According to DFT (r2SCAN), tetragonal HfTaV2Ge2 [P4mm, no. 99] has a formation enthalpy of -0.57 eV atom⁻¹. At the DFT (r2SCAN) level, tetragonal Y3TiPt12 [P4/mmm, no. 123] shows a formation enthalpy of -1.03 eV atom⁻¹. According to r²SCAN+rVV10, triclinic C16H16N4O6S2 [P-1, no. 2] has a formation enthalpy of -0.31 eV atom⁻¹. According to r²SCAN+rVV10, monoclinic Rb6Au2ICl3 [C2/m, no. 12] has a formation enthalpy of -1.46 eV atom⁻¹. At the r²SCAN+rVV10 level, rhombohedral Ag3SbTe3 [R3c, no. 161] shows a formation enthalpy of -0.05 eV atom⁻¹. According to DFT (r2SCAN), cubic Sc6Ni16Ga7 [Fm-3m, no. 225] has a formation enthalpy of -0.55 eV atom⁻¹. At the r²SCAN+rVV10 level, orthorhombic BaAg2SiSe2S2 [Fmm2, no. 42] shows a formation enthalpy of -0.99 eV atom⁻¹. According to DFT (r2SCAN), Y4IrSn3 [Pmm2] has a formation enthalpy of -0.81 eV atom⁻¹. According to DFT (r2SCAN), orthorhombic IrAgB [Fdd2, no. 43] has a formation enthalpy of -0.13 eV atom⁻¹. At the r²SCAN+rVV10 level, CaCuScTe3 [Cmcm] shows a formation enthalpy of -1.24 eV atom⁻¹. At the DFT (r2SCAN) level, rhombohedral Na4InPu3S8 [R-3m, no. 166] shows a formation enthalpy of -1.71 eV atom⁻¹. At the DFT (r2SCAN) level, V9Cu [Cmmm] shows a formation enthalpy of 0.01 eV atom⁻¹. At the DFT (r2SCAN) level, orthorhombic La2Ag3Al5 [Ibam, no. 72] shows a formation enthalpy of -0.43 eV atom⁻¹. According to r²SCAN+rVV10, TbHI2 [R3m] has a formation enthalpy of -1.42 eV atom⁻¹. At the DFT (r2SCAN) level, monoclinic Zr2PdSb [P2_1/m, no. 11] shows a formation enthalpy of -0.73 eV atom⁻¹. At the DFT (r2SCAN) level, orthorhombic Cr2Co3Ni3 [Pmmm, no. 47] shows a formation enthalpy of 0.10 eV atom⁻¹. According to DFT (r2SCAN), tetragonal HgPu2O2 [I4/mmm, no. 139] has a formation enthalpy of -2.41 eV atom⁻¹. According to DFT (r2SCAN), rhombohedral Na3Sr3TcO8 [R-3m, no. 166] has a formation enthalpy of -2.19 eV atom⁻¹. At the r²SCAN+rVV10 level, Rb3LiMg2Cl8 [P-3m1] shows a formation enthalpy of -2.22 eV atom⁻¹. According to r²SCAN+rVV10, monoclinic RbVTe2 [C2/c, no. 15] has a formation enthalpy of -0.77 eV atom⁻¹. At the r²SCAN+U level, tetragonal KBa2CeF8 [I-4m2, no. 119] shows a formation enthalpy of -4.09 eV atom⁻¹. At the DFT (r2SCAN) level, TmIn3 [Pm-3m] shows a formation enthalpy of -0.48 eV atom⁻¹. According to DFT (r2SCAN), hexagonal V4GeSiN2 [P-6m2, no. 187] has a formation enthalpy of -0.82 eV atom⁻¹. At the DFT (r2SCAN) level, tetragonal MgNiAu2 [P4/mmm, no. 123] shows a formation enthalpy of -0.31 eV atom⁻¹. At the r²SCAN+rVV10 level, hexagonal CmBr2 [P6_3/mmc, no. 194] shows a formation enthalpy of -1.83 eV atom⁻¹. According to DFT (r2SCAN), monoclinic Sr2V(PO4)3 [C2/c, no. 15] has a formation enthalpy of -2.69 eV atom⁻¹. According to DFT (r2SCAN), monoclinic Li4PdSnO6 [C2, no. 5] has a formation enthalpy of -1.75 eV atom⁻¹. At the DFT (r2SCAN) level, trigonal CeMg2Rh3 [P-3m1, no. 164] shows a formation enthalpy of -0.66 eV atom⁻¹. At the DFT (r2SCAN) level, triclinic SrCu(CO3)2 [P-1, no. 2] shows a formation enthalpy of -1.79 eV atom⁻¹. At the r²SCAN+rVV10 level, tetragonal Hg2AuAlSe4 [I-42m, no. 121] shows a formation enthalpy of -0.38 eV atom⁻¹. According to DFT (r2SCAN), HfTiSnC [P63mc] has a formation enthalpy of -0.80 eV atom⁻¹. According to r²SCAN+rVV10, rhombohedral Ra2SeS [R-3m, no. 166] has a formation enthalpy of -2.27 eV atom⁻¹.